First-principles data

r²SCAN+rVV10 run on CsK₄CuAs₂ (No. 194) finished: hole effective mass mh* in the (001) plane = 6.8 m_0, c-axis hole effective mass = 11 m_0
DFT (r2SCAN) run on Mg₆Ir₅In (No. 65) finished: nearest-neighbour Mg–Ir distance = 2.61 Å, nearest-neighbour Mg–In distance = 2.80 Å
DFT (r2SCAN) run on SrCa₂Si₆ (No. 12) finished: average volume per atom = 22 Å³ per atom
DFT (r2SCAN) run on Zr₂Se₂S (No. 15) finished: imaginary part of the interband dielectric function at 3 eV = 8.1, imaginary part of the interband dielectric function at 5 eV = 7.0
DFT (r2SCAN) run on Ta2V4Co3C3 (C2/c) finished: nearest-neighbour V–C distance = 1.97 Å, nearest-neighbour Ta–C distance = 2.21 Å, nearest-neighbour V–Co distance = 2.49 Å
DFT (r2SCAN) run on Pd₂CuZn₅ (No. 139) finished: density of states at the Fermi level = 0.28 per eV per atom
DFT (r2SCAN) run on Rb₃ThF₇ (No. 8) finished: Rb 4p orbital occupancy per atom = 6.0, occupied Rb 4p band centre relative to the VBM = -6.60 eV, Th 6d orbital occupancy per atom = 1.1, occupied Th 6d band centre relative to the VBM = -1.58 eV, Th 5f orbital occupancy per atom = 0.6, occupied Th 5f band centre relative to the VBM = -0.75 eV
hybrid DFT (HSE06) run on BaDyFe4O7 (P21) (remark: 4f levels left out) finished: calculated minimum vertical gap between the valence and conduction bands = 2.34 eV
DFT (r2SCAN) run on Rb₂NaSnOF₅ (No. 107) finished: hole effective mass mh* in the (001) plane = 3.0 m_0, c-axis hole effective mass = 10 m_0
r²SCAN+rVV10 run on Tb₆IrI₁₀ (No. 2) finished: avg. Bader charge (Tb) = 1.66 e, avg. Bader charge (Ir) = -2.99 e, avg. Bader charge (I) = -0.69 e
DFT (r2SCAN) run on BaCuF₄ (No. 36) finished: bulk modulus B = 62 GPa
DFT (r2SCAN) run on NaRhTeO₆ (No. 163) finished: nearest-neighbour Te–O distance = 1.94 Å, nearest-neighbour Rh–O distance = 1.96 Å, nearest-neighbour Na–O distance = 2.42 Å
r²SCAN+rVV10 run on TeSe₃O (No. 1) finished: calculated energy band gap = 1.5 eV
r²SCAN+rVV10 run on Rb₃CeTh₂Se₆ (No. 12) finished: net magnetic moment μ = 0.2 Bohr magnetons per atom
DFT (r2SCAN) run on RbIrF₅ (No. 15) finished: Rb-site Vzz = 1.13 ×10²¹ V/m², electric field gradient asymmetry η at the rubidium nucleus = 0.65, Rb quadrupolar coupling constant CQ (absolute value) = 3.65 MHz, highest ν_NQR(Rb) = 1.95 MHz
r²SCAN+U run on MgTi8O16 (P1) finished: CBM effective mass = 6.30 m_0
r²SCAN+U run on clinopyroxene CaCoGe₂O₆ finished: C11 = 206 GPa, C12 = 77.6 GPa, C13 = 74.7 GPa, C22 = 145 GPa, C23 = 69.2 GPa, C33 = 219 GPa
DFT (r2SCAN) run on Ba₂ScTaS₆ (No. 166) finished: dE_g/dP = -47.6 meV/GPa, calculated hydrostatic deformation potential of the gap (dE_g/dlnV) = 2.78 eV, calculated change in the smallest direct energy gap per unit volumetric strain = 2.78 eV, B = 58.4 GPa
DFT (r2SCAN) run on Ca2NiAl3 (P63/mmc) finished: C11 = 131 GPa, C12 = 28.3 GPa, C13 = 42.2 GPa, C33 = 136 GPa, C44 = 45.0 GPa
DFT (r2SCAN) run on Mn₂AuS₄ (No. 227) finished: imaginary part of the interband dielectric function at 0.5 eV = 42, imaginary part of the interband dielectric function at 0.75 eV = 24, imaginary part of the interband dielectric function at 1 eV = 19, imaginary part of the interband dielectric function at 1.25 eV = 14, imaginary part of the interband dielectric function at 1.5 eV = 11, imaginary part of the interband dielectric function at 2 eV = 8.7
DFT (r2SCAN) run on La₂Cu₂O₅ (No. 2) finished: C11 = 270 GPa, C12 = 108 GPa, C13 = 102 GPa, C22 = 210 GPa, C23 = 92.3 GPa, C33 = 242 GPa
DFT (r2SCAN) run on Pd3Au2Zn2 (C2/m) finished: C46 = 5.3 GPa
DFT (r2SCAN) run on LaIrGeSi₂ (No. 107) finished: σ_abs/V for a small spherical nanoparticle in water at λ = 400–700 nm = 12 μm²/μm³, σ_abs/V for a small spherical nanoparticle in water at λ = 700–1350 nm = 4.5 μm²/μm³
r²SCAN+rVV10 run on BaAg₂SiSe₂S₂ (No. 5) finished: Si-site Vzz = 1.05 ×10²¹ V/m², electric field gradient asymmetry η at the silicon nucleus = 0.39, Se-site Vzz = 22.0 ×10²¹ V/m², electric field gradient asymmetry η at the selenium nucleus = 0.82, S-site Vzz = 9.41 ×10²¹ V/m², electric field gradient asymmetry η at the sulfur nucleus = 0.81